Simulation summary

α-Al2O3 in R-3c, Zn on Al's site next to a vacancy of Al, charge -2, spin 1, about C1 symmetry, nucleus: O with 3 Al at 1.82 to 2.01 Å and 1 Zn at 2.15 Å, 4.92 Å from the atom with the most spin by DFT-HSE06 → isotropic hyperfine parameter a for ¹⁷O -16.0 MHz, ¹⁷O anisotropic hfi parameter (A∥ − a)/2 -10.2 MHz, C_Q(¹⁷O) 2.53 MHz, quadrupole asymmetry parameter 0.63, integrated spin magnetization in the atom's Voronoi volume 0.116 electrons, PAW-sphere s spin population of the atom 0.005 electrons